formula  symmetry  theory  E_surf [J/m2]
Cu3Au-type Pt3Sn(111) slab  -  r2SCAN+rVV10  1.7
cubic WTc2Si(331) slab  #225  r2SCAN  2.9